Calculated properties

rearranged form of fluorinated monoclinic HfO2(-111), with F, then modified (O replaced by 2 F: 1.5 per nm²), recoil ejection of HfF5 from the surface, kick along the outward surface normal applied to HfF5 as a unit, bridging ligands included, 2 Hf-O, 1 Hf-F and 5 F-Hf surface bonds, Hf 3.77 Å beneath the topmost atom, 1.31 nm² supercell, T = 0 K / r²SCAN (remark: not checked against measurements) / frozen-atom removal energy (to take neutral HfF5 far away with every atom frozen) 15.29 eV